First-principles data

Formula & Theory & Radiative recombination coefficient B [10⁻¹⁰ cm³/s] & log10 of the direct hole-hole-electron Auger recombination coefficient [cm⁶/s] & min(ΔEΓX, ΔEΓL) [eV] \\
\hline
GaInSb2 strained by −2% & VASP (HSE06, coarse mesh) & 1.44 & -26.14 & 0.231 \\